With HISS, we obtain for an interstitial O defect in the near-interface region of a SiO₂/4H-SiC(112̄0) stack (1.4 Å into the 4H-SiC from interface 1, bonded to 2 Si at charge +2, bonded to 3 Si at charge -2) (remark: one site in one model; one charge is only metastable; includes a wider rearrangement of the stack; the defect moves or rebonds away from this site; the same calculation in HSE06 missed its lab check) a (0/-1) charge transition level above the VBM of 4H-SiC of 4.15 eV, a (0/-2) charge transition level above the VBM of 4H-SiC of 3.97 eV and a (-1/-2) charge transition level above the VBM of 4H-SiC of 3.78 eV.